DFT results

crystal & space group & theory & mean atomic volume [Å³/atom] \\
\hline
Cs$_{6}$Au$_{2}$I$_{2}$Cl & C2/m, monoclinic & r²SCAN+rVV10 & 54 \\
LiBa$_{2}$AlSi$_{2}$ & Ibam, orthorhombic & r²SCAN & 27 \\